First-principles data

Calculations on the initial uptake of HfCl4 after the inhibitor pivalic acid (100 Pa; a full layer wherever it stays) on bare Cu(111) vs. amorphous Si3N4, NH2 and NH densities 4.3 and 4.3 nm⁻² (at 10 Pa precursor) with transition-state theory on optB88-vdW//r²SCAN+rVV10 (no better than guessing on published processes) (remark: r2SCAN+rVV10 missed its lab check on sticking probabilities; first steps on ideal surfaces, not a film's selectivity; one patch of a glass that a learned potential made; the limits are for a further step that takes 1 s or no time; the slab has a lower form; this approach missed its lab check on selectivity; uptake on Cu(111) is rough; uptake on Si3N4 may be too low) yield a lower limit of log10 of the uptake rate on Cu(111) over that on Si3N4 (150 °C) of 29.5, a lower limit of log10 of the uptake rate on Cu(111) over that on Si3N4 (250 °C) of 24.1, a lower limit of log10 of the uptake rate on Cu(111) over that on Si3N4 (350 °C) of 20.4, a upper limit of log10 of the uptake rate on Cu(111) over that on Si3N4 (150 °C) of 37.2, a upper limit of log10 of the uptake rate on Cu(111) over that on Si3N4 (250 °C) of 30.6 and a upper limit of log10 of the uptake rate on Cu(111) over that on Si3N4 (350 °C) of 26.2.